Computed values

Q: What does r2SCAN+U give for orthorhombic Mg3VO4 (space group Cmmm)?
A: The magnetization M is 0.00 μB/atom.

Q: What does DFT-r2SCAN give for MoO2-type technetium dioxide?
A: The magnetization M is 0.00 μB/atom.

Task: estimate the r2SCAN+U result for BaSrMnWO6 (space group F-43m).
Answer: magnetization M 0.00 μB/atom

Q: What does DFT-r2SCAN give for orthorhombic Mn3C (trimanganese carbide) (space group Pnma)?
A: The magnetization M is 0.67 μB/atom.

Task: estimate the DFT-r2SCAN result for Cu2MnSiS4 (space group Pmn21).
Answer: magnetization M 0.00 μB/atom

Q: What does r2SCAN+U give for monoclinic SrMn3(P2O7)2 (space group P21/c)?
A: The magnetization M is 0.23 μB/atom.

Task: estimate the r2SCAN+rVV10 result for MnOSe (space group Pnma).
Answer: magnetization M 0.00 μB/atom

Task: estimate the r2SCAN+U result for rhombohedral NaNiAsO4 (space group R-3).
Answer: magnetization M 0.00 μB/atom